At the r2SCAN level, an O atom (bonded to 1 In and 3 Zn; 3.16 Å from the defect) at an O vacancy holding one H (charge -1; as H on metal; the missing O was bonded to 1 In and 3 Zn; nearest metals Zn at 1.5 Å, Zn at 1.7 Å, Zn at 1.8 Å, Zn at 2.6 Å and Zn at 2.9 Å) in amorphous In-Zn mixed oxide with a molar In-to-Zn ratio of 1:3 (remark: not checked against measurements; a learned potential made the glass; metals trap two of the electrons, and in HSE06 such forms are almost never as stable as charge +1; without the cell's charged background, about 0.2 eV higher per unit of positive charge; with the core hole its sign may differ) shows an initial-state chemical shift of the O 1s binding energy from its mean in the defect-free film of -0.18 eV and an initial-state O 1s core-level binding energy shift relative to the same atom in the defect-free structure of 0.24 eV.
According to r2SCAN, an O atom (bonded to 4 In; 3.27 Å from the defect) at interstitial H (charge -1; as a hydroxyl; nearest metals Ga at 2.5 Å, In at 2.6 Å, In at 2.8 Å, In at 2.9 Å and In at 3.0 Å) in amorphous In-Ga mixed oxide with a molar In-to-Ga ratio of 1:1 (remark: not checked against measurements; a learned potential made the glass; metals trap two of the electrons, and in HSE06 such forms are almost never as stable as charge +1; includes a lasting rearrangement of the glass; without the cell's charged background, about 0.2 eV higher per unit of positive charge; with the core hole its sign may differ) has an initial-state chemical shift of the O 1s binding energy from its mean in the defect-free film of 0.22 eV and an initial-state O 1s core-level binding energy shift relative to the same atom in the defect-free structure of 0.01 eV.
According to r2SCAN, an O atom (bonded to 1 In, 2 Ga and 1 Zn; 2.83 Å from the defect) at an O vacancy holding one H (charge -1; as H on metal; the missing O was bonded to 2 In, 1 Ga and 1 Zn; nearest metals In at 1.9 Å, Ga at 1.9 Å, Zn at 2.0 Å, In at 2.7 Å and Ga at 3.6 Å) in a-InGaZnO4 obtained at a quenching rate of 270 K ps⁻¹ (remark: not checked against measurements; a learned potential made the glass; it may ionize in a larger cell; metals trap two of the electrons, and in HSE06 such forms are almost never as stable as charge +1; without the cell's charged background, about 0.2 eV higher per unit of positive charge; with the core hole its sign may differ) has an initial-state chemical shift of the O 1s binding energy from its mean in the defect-free film of 0.61 eV and an initial-state O 1s core-level binding energy shift relative to the same atom in the defect-free structure of 0.01 eV.
According to r2SCAN, an O atom (bonded to 3 In and 1 Ga; 3.78 Å from the defect) at interstitial H (charge -1; as H on metal; nearest metals Zn at 1.8 Å, In at 1.8 Å, Ga at 2.3 Å, Zn at 2.6 Å and In at 3.5 Å) in a-In–Ga–Zn–O with cation ratio In:Ga:Zn = 3:1:2 (remark: not checked against measurements; a learned potential made the glass; usually not the lowest form at this charge; without the cell's charged background, about 0.2 eV higher per unit of positive charge; with the core hole its sign may differ) has an initial-state chemical shift of the O 1s binding energy from its mean in the defect-free film of 0.02 eV and an initial-state O 1s core-level binding energy shift relative to the same atom in the defect-free structure of 0.03 eV.
At the r2SCAN level, an O atom (bonded to 1 In and 3 Zn; 2.40 Å from the defect) at interstitial H (charge -1; as a hydroxyl; nearest metals Zn at 2.3 Å, Zn at 2.5 Å, Zn at 2.6 Å, In at 2.9 Å and Zn at 2.9 Å) in a-In–Ga–Zn–O with cation ratio In:Ga:Zn = 1:1:2 (remark: not checked against measurements; a learned potential made the glass; it may ionize in a larger cell; metals trap two of the electrons, and in HSE06 such forms are almost never as stable as charge +1; includes a lasting rearrangement of the glass; without the cell's charged background, about 0.2 eV higher per unit of positive charge; with the core hole its sign may differ) shows an initial-state chemical shift of the O 1s binding energy from its mean in the defect-free film of -0.02 eV and an initial-state O 1s core-level binding energy shift relative to the same atom in the defect-free structure of -0.07 eV.
At the r2SCAN level, an O atom (bonded to 1 In and 3 Zn; 2.68 Å from the defect) at interstitial H (charge +1; as a hydroxyl; nearest metals Zn at 2.5 Å, Zn at 2.5 Å, In at 2.6 Å, Zn at 2.7 Å and In at 2.7 Å) in a-In–Ga–Zn–O with cation ratio In:Ga:Zn = 1:1:4 (remark: not checked against measurements; a learned potential made the glass; includes a lasting rearrangement of the glass; without the cell's charged background, about 0.2 eV higher per unit of positive charge; with the core hole its sign may differ) shows an initial-state chemical shift of the O 1s binding energy from its mean in the defect-free film of -0.22 eV and an initial-state O 1s core-level binding energy shift relative to the same atom in the defect-free structure of -0.02 eV.
According to r2SCAN, an O atom (bonded to 2 In and 2 Zn; to 2 In and 1 Zn without the defect; 3.90 Å from the defect) at interstitial H (charge -1; as a hydroxyl; nearest metals Ga at 2.4 Å, Zn at 2.5 Å, In at 2.6 Å, Zn at 2.7 Å and Ga at 3.1 Å) in a-In–Ga–Zn–O with cation ratio In:Ga:Zn = 2:1:1 (remark: not checked against measurements; a learned potential made the glass; metals trap two of the electrons, and in HSE06 such forms are almost never as stable as charge +1; includes a lasting rearrangement of the glass; without the cell's charged background, about 0.2 eV higher per unit of positive charge; with the core hole its sign may differ) has an initial-state chemical shift of the O 1s binding energy from its mean in the defect-free film of -0.34 eV and an initial-state O 1s core-level binding energy shift relative to the same atom in the defect-free structure of -0.16 eV.